Compound & Space group & System & Method & Remark & Result \\
\hline
Si$_{3}$Ge$_{7}$ & I$\bar{4}$m2, #119 & - & PET-OMat-S (machine-learned potential) & - & volume 22.7 Å³ per atom \\
CaLiAs & P$\bar{6}$m2, #187 & - & DFT-LDA & - & lowest optical phonon at the zone centre (negative if imaginary) 109.6 cm⁻¹ \\
Hf2TiIrO8 & C2/m & - & MACE-MPA-0 (machine-learned potential) & without LO-TO splitting & highest zone-center phonon 722 cm⁻¹ \\
BaLaFeRuO6 & P-421m & - & SevenNet-0 (machine-learned potential) & - & volume 13.0 Å³ per atom \\
BaSrScSbO$_{6}$ & R3, #146 & - & AK13 & doubtful & hole mass (harmonic mean over directions) 1.695 m_e \\
CdZn$_{5}$S$_{6}$ & R3, #146 & - & DFT (PBEsol) & - & calculated smallest direct gap 1.878 eV \\
InAl$_{3}$P$_{3}$Sb & Pmm2, #25 & +2% uniaxial strain along [001], other dimensions held & DFT-LDA & - & calculated band gap 0.81 eV \\
EuHg & Pm$\bar{3}$m, #221 & started as Pnma & DFT (PBEsol) & - & calculated band gap 0.00 eV \\